First-principles data

GGA-PBEsol gives the (010) surface plane of orthorhombic Ca2YAu3 (Cmmm) (thickness t = 7.6 Å) an electron work function of 2.95 eV. r2SCAN meta-GGA gives the (11-20) surface plane of hexagonal Sc4GaGeC2 (P-6m2) (thickness t = 4.9 Å) (remark: doubtful) an electron work function of 3.18 eV. r²SCAN+rVV10 predicts that the (11-20) surface plane of rhombohedral NiAgCu4Al2 (R3m) (thickness t = 10.3 Å) has an electron work function of 4.83 eV. r²SCAN+SOC predicts that the (11-20) surface of Mo2AlC (R3m) (9.0 Å film) has an electron work function of 3.99 eV. optB86b-vdW gives the (0001) surface plane of hcp calcium (P63/mmc) (thickness t = 9.6 Å) an electron work function of 3.12 eV. Experiment gives Ca (Fm-3m) a work function of 2.87 eV (photoelectric). GGA-PBEsol predicts that the (11-20) surface plane of rhombohedral IrRhNi2Al4 (R-3m) (thickness t = 4.2 Å) has an electron work function of 4.86 eV. HSE06 hybrid DFT gives a (100) thin film of Fe3Ir8 (parent-cubic {510} orientation, thickness of about 8 Å, with replacement of the outermost iridium by platinum) (remark: doubtful) an electron work function of 4.97 eV. r²SCAN+D3(BJ)-ATM gives the (10-10) surface plane of trigonal Ti6N2O (P-31m) (thickness t = 13.4 Å) an electron work function of 3.14 eV. GGA-PBEsol gives the (100) surface plane of tetragonal CaIrPtSi2 (P4/nmm) (thickness t = 6.1 Å) an electron work function of 4.17 eV. DFT-LDA gives the (001) surface plane of tetragonal ZrTiSi (I4/mmm) (thickness t = 7.3 Å) an electron work function of 3.51 eV. GGA-PBEsol predicts that a neutral As vacancy in a sheet of Sb2AsS2 (30-atom cell) has an electron work function of 3.83 eV. GGA-PBEsol predicts that the (110) surface plane of tetragonal MgPd5Al4 (P4/mmm) (thickness t = 6.4 Å) has an electron work function of 4.65 eV. r2SCAN meta-GGA gives the (110) surface of Mg3AuAg2 (P4/mmm) (9.3 Å film) an electron work function of 4.05 eV. MS-PBEl gives the (110) surface plane of tetragonal ZrAg2In (P4mm) (thickness t = 9.0 Å) an electron work function of 3.92 eV. BEEF-vdW gives the (0001) surface plane of trigonal Zr2CuZn6 (P-3m1) (thickness t = 11.0 Å) an electron work function of 4.59 eV. r2SCAN meta-GGA gives the (111) surface plane of cubic Ca2Rh (Fm-3m) (thickness t = 7.9 Å) an electron work function of 2.54 eV.